Calculated properties

Q: What does DFT-r2SCAN give for FeCuGe in Pbcm?
A: The computed E_g is 0.00 eV.

Q: What does DFT-r2SCAN give for Ti3CrCo4Si4 in Pm?
A: The bulk modulus B_0 is 176 GPa.

Q: What does DFT-r2SCAN give for RhPd2 in P4/nmm?
A: The enthalpy of formation is 0.03 eV per atom.

Task: estimate the DFT-r2SCAN result for Sc2Mn5 in C2.
Answer: crystal density 5.16 g/cc, formation energy with respect to competing phases 13 meV atom⁻¹, atomization energy per atom 3.57 eV per atom and total density of states (TDOS) at E_F 0.66 per eV per atom

Q: What does r2SCAN+U give for Ac2CuFeO6 in I4/m?
A: The enthalpy of formation is -2.58 eV per atom.

Task: estimate the DFT-r2SCAN result for a WTeO6(1 1 2) slab in Imma (remark: may be polar).
Answer: specific surface energy 0.97 J/m2

Q: What does DFT-r2SCAN give for Al2HfN3 in P42/mmc?
A: The crystal density is 6.36 g/cc, the formation energy with respect to competing phases is 276 meV atom⁻¹, the atomization energy per atom is 6.10 eV per atom and the total density of states (TDOS) at E_F is 0.06 per eV per atom.

Q: What does r2SCAN+rVV10 give for CuSnOF7 in P21/c?
A: The enthalpy of formation is -2.00 eV per atom.

Q: What does r2SCAN+rVV10 give for TiSnWO7 in P21?
A: The crystal density is 6.73 g/cc, the formation energy with respect to competing phases is 17 meV atom⁻¹ and the atomization energy per atom is 6.19 eV per atom.

Task: estimate the DFT-r2SCAN result for the (111) surface of BeO in Pa-3.
Answer: specific surface energy 0.35 J/m2

Task: estimate the r2SCAN+rVV10 result for Ca2SnI3 in R-3m.
Answer: average volume per atom 38.0 Å³ per atom

Q: What does DFT-r2SCAN give for MnFeRuSn in I-4m2?
A: The crystal density is 9.22 g/cc, the formation energy with respect to competing phases is 124 meV atom⁻¹, the atomization energy per atom is 4.39 eV per atom and the total density of states (TDOS) at E_F is 0.63 per eV per atom.